rhombohedral Fe2Co2Ge (No. 166) | r2SCAN | total magnetic moment per atom: 1.72 Bohr magnetons per atom
GaAlBN3 (P21) | r2SCAN | crystallographic density D_x: 4.18 g/cm^3 | energy above the convex hull of competing phases: 108 meV per atom
tetragonal Ba6Hf3TaMoTcO18 (No. 99) | r2SCAN | total magnetic moment per atom: 0.00 Bohr magnetons per atom
monoclinic TiAuP (No. 11) | r²SCAN+rVV10 | crystallographic density D_x: 9.36 g/cm^3 | energy above the convex hull of competing phases: 77 meV per atom | cohesive energy per atom: 4.90 eV per atom | N(E_F): 0.40 per eV per atom